DFT results

Compound	Case	Method	Remark	Work function of the uncoated surface [eV]
bare Ir(111)	ordered monolayer of the phosphonic acid C6H7O3P (R-PO(OH)2 → RPO3H* + ½ H2, R = phenyl), 4.49 molecules per nm², 2 per cell	optB88-vdW on rev-vdW-DF2 geometries	not checked against measurements; noisy by about 0.05 eV	5.77